## kesterite CZTS, Sc dopant on a Cu site (site 1 of 2), 1 of 8 replaced
PET-OMAD-S (machine-learned potential) results
substitutional energy: -1.67 eV

## MgCdS2 [P3m1], Mn substituting for Cd (site 2 of 3), 1 in 9
DFT (LDA) results
remark: doubtful: it includes the strain energy of another functional's geometry
substitutional energy: 0.22 eV

## AgGaSTe [Cc], In substituting for Ga, 1 in 8
DFT-PBEsol results
substitutional energy: 0.21 eV

## BaCu4P2 [C2/m, monoclinic], As dopant on a P site, 1 of 10 replaced
DFT-r2SCAN results
substitutional energy: 0.24 eV

## thortveitite (scandium disilicate), Nb dopant on a Si site, 1 of 8 replaced
DFT-HSE06 results
substitutional energy: 2.56 eV

## BeAg2SnS4 [I-42m], Ga substituting for Sn, 1 in 4
DFT-HSE06 results
remark: doubtful: it includes the strain energy of another functional's geometry
substitutional energy: 0.07 eV

## MAX-phase CGaV2, Sb dopant on a Ga site, 1 of 8 replaced
DFT-PBEsol results
substitutional energy: 0.82 eV

## Hf3Se [Cmcm, orthorhombic], Nb dopant on a Hf site (15-fold site), 1 of 18 replaced
DFT-HSE06 results
remark: doubtful: the cell isn't fully relaxed
substitutional energy: 0.82 eV

## NbCo4Al [F-43m], Ge substituting for Al, 1 in 4
PET-OMat-S (machine-learned potential) results
substitutional energy: 1.05 eV

## monoclinic gallium(III) sulfide [Cc, monoclinic], Re dopant on a Ga site (site 2 of 2), 1 of 12 replaced
r2SCAN+D3(BJ)-ATM results
substitutional energy: 3.33 eV

## In7Sn3 [P63mc, hexagonal], Cd dopant on an In site (6-fold site), 1 of 28 replaced
DFT-PBEsol results
substitutional energy: 0.04 eV

## Ta2CrRu [Fm-3m], Cu substituting for Ru, 1 in 8
MACE-MPA-0 (machine-learned potential) results
substitutional energy: 1.74 eV

## Cs3As [P63cm], Sn substituting for As, 1 in 6
SG4 results
substitutional energy: 1.15 eV

## NbNi2Si2 [I4/mmm], Co substituting for Ni, 1 in 10
MACE-MPA-0 (machine-learned potential) results
substitutional energy: 0.05 eV

## Ge8SiSn3 [Pmm2, orthorhombic], In dopant on a Sn site (next to 2 Si and 2 Sn), 1 of 12 replaced
DFT (LDA) results
remark: doubtful: it includes the strain energy of another functional's geometry
substitutional energy: 0.19 eV

## skutterudite iridium triphosphide [Im-3, cubic], Pb dopant on a P site, 1 of 24 replaced
DFT-PBEsol results
substitutional energy: 3.05 eV

## 2H-germanium, substitutional Br, 1 of 48 replaced
WC results
remark: doubtful: it includes the strain energy of another functional's geometry
substitutional energy: 1.62 eV

## ZnO (zinc oxide) [F-43m, cubic], Co dopant on a Zn site, 1 of 16 replaced
WC results
remark: doubtful: it includes the strain energy of another functional's geometry
substitutional energy: 2.02 eV

## beta-tungsten, substitutional Y (14-fold site), 1 of 32 replaced
optB88-vdW results
remark: doubtful: it includes the strain energy of another functional's geometry
substitutional energy: 2.47 eV

## Sr2CaAu [Cmcm], Y substituting for Ca, 1 in 6
WC results
remark: doubtful: it includes the strain energy of another functional's geometry
substitutional energy: 0.51 eV

## MgCd3Te4 [Amm2], S substituting for Te (next to 2 Cd and 2 Mg), 1 in 16
GAM results
remark: doubtful: it includes the strain energy of another functional's geometry
substitutional energy: -0.43 eV

## α-tin [Fd-3m, cubic], substitutional Lu, 1 of 32 replaced
DFT-r2SCAN results
remark: doubtful
substitutional energy: 0.80 eV

## AlAs6Ga2In3 [Pmm2, orthorhombic], Ge dopant on a Ga site, 1 of 4 replaced
DFT-r2SCAN results
remark: doubtful
substitutional energy: 1.41 eV

## NaBiF6 [R-3], Ba substituting for Na, 1 in 4
DFT-PBEsol results
substitutional energy: -3.81 eV